Computed values

Within DFT-r2SCAN, Nb2 O8 Sr3 (space group No. 166) is found to have an electrons per atom (filled shells, Nb 4d) of 2.7, a band centre from the valence band top (filled shells, Nb 4d) of -2.62 eV, an electrons per atom (filled shells, O 2p) of 5.0 and a band centre from the valence band top (filled shells, O 2p) of -1.43 eV. C18H20N2O14S2 (space group P-1) was studied in r2SCAN+rVV10, where its elastic constant (C44) equals 3.2 GPa, its elastic constant (C55) equals 8.1 GPa, its elastic constant (C66) equals 5.1 GPa, its elastic constant (C14) equals 2.2 GPa, its elastic constant (C15) equals 7.0 GPa and its elastic constant (C16) equals 5.0 GPa. Within r2SCAN+U+rVV10, CaMn3Cl8 (space group R-3m) is found to have a bulk over shear modulus of 1.86, a longitudinal sound speed of 3.72 km/s, a transverse sound speed of 2.08 km/s, a mean sound speed of 2.32 km/s, a Debye temperature of 239 K and a minimum lattice thermal conductivity of 0.53 W/(m K). Within DFT-r2SCAN, C1 Ga1 N5 Sr4 (space group No. 14) is found to have an electron density of states mass of 0.69 m_e, an effective density of conduction states at 300 K of 1.4e+19 per cm³, a distance to the next conduction band of 0.09 eV, a hole mass of 1.1 m_e, a hole density of states mass of 2.2 m_e and an effective density of valence states at 300 K of 8.1e+19 per cm³. Al4 Ga1 V4 (space group No. 139) was studied in DFT-r2SCAN, where its wavelength (dip in reflectance) equals 670 nm and its reflectance (dip in reflectance) equals 50 %. Ga1 Pt1 V4 (space group No. 36) was studied in DFT-r2SCAN, where its electrons per atom (filled shells, V 3d) equals 3.9, its band centre from the Fermi level (filled shells, V 3d) equals -1.61 eV, its electrons per atom (filled shells, Pt 5d) equals 8.9, its band centre from the Fermi level (filled shells, Pt 5d) equals -4.38 eV, its electrons per atom (filled shells, Ga 4s) equals 1.2 and its band centre from the Fermi level (filled shells, Ga 4s) equals -7.24 eV. Within r2SCAN+U, Co1 O6 Pb2 Te1 (space group No. 148) is found to have a mean Bader charge (Pb) of 1.45 e, a mean Bader charge (Co) of 1.48 e, a mean Bader charge (Te) of 3.40 e and a mean Bader charge (O) of -1.30 e. AuGeTe2 (space group Pmm2) was studied in r2SCAN+rVV10, where its absorption of a small sphere in water (400 to 700 nm) equals 9.4 μm²/μm³ and its absorption of a small sphere in water (700 to 1350 nm) equals 2.8 μm²/μm³.